First-principles data

Crystal & Symmetry & Case & Functional & Formation energy per atom [eV atom⁻¹] & experiment \\
\hline
ZrFeSi & P-62m, No. 189 & - & r2SCAN & -0.68 & - \\
Ca3FeO5 & P63/mmc & - & r2SCAN & -2.64 & - \\
Cu₃Ga₂Sb₃ & P4/mmm, No. 123 & - & r2SCAN+rVV10 & 0.14 & - \\
V₃W₅Cu₂ & Pbcm, No. 57 & - & r2SCAN & -0.05 & - \\
Co2AlGe & Fm-3m & - & r2SCAN & -0.27 & - \\
Sc3BeC2H2F & P63mc & - & r2SCAN & -1.17 & - \\
Co₂IrSn & P-3, No. 147 & - & r2SCAN & 0.08 & - \\
Mg₂Cr₅C₃ & Pm, No. 6 & - & r2SCAN & 0.05 & - \\
BaNiInO₄ & R-3, No. 148 & - & r2SCAN+U & -1.92 & - \\
Co₂HfGe & P6₃/mmc, No. 194 & - & r2SCAN & -0.38 & - \\
FeSO₄·5H₂O & P-1, No. 2 & - & r2SCAN+rVV10 & -1.21 & - \\
YMnNiGe₂ & P4/nmm, No. 129 & - & r2SCAN & -0.66 & - \\
Hf₂Ni₅N & Pmma, No. 51 & - & r2SCAN & -0.65 & - \\
Mg2FeAlMo2O8 & Pmma & - & r2SCAN+U & -2.45 & - \\
normal spinel Mg2TiO4 & Fd-3m & no spin & r2SCAN & -3.16 & Mg2TiO4 (Fd-3m): formation enthalpy = -2164 kJ/mol, or -3.2046 eV/atom (298 K) \\
La₃AgO₅ & Pbcm, No. 57 & - & r2SCAN & -3.09 & - \\
Zn2FeTa2O8 & C2/c & - & r2SCAN+U+rVV10 & -2.48 & - \\
(NO₂)₂Zr₄(NO₃)(PO₄)₂F₁₁ & P1, No. 1 & - & r2SCAN & -2.46 & - \\
FrDy2AlO5 & I4/mcm & - & r2SCAN & -3.05 & - \\
ZnFeInO₄ & P-6m2, No. 187 & - & r2SCAN+U & -1.78 & - \\
Y₂CuHfO₆ & C2/m, No. 12 & - & r2SCAN & -3.20 & - \\
Zr₂As₂Te & P4/nmm, No. 129 & - & r2SCAN+rVV10 & -1.10 & - \\
SrCdPb & P6₃mc, No. 186 & - & r2SCAN & -0.57 & - \\
PtGe3 & Pm-3m & - & r2SCAN & 0.07 & - \\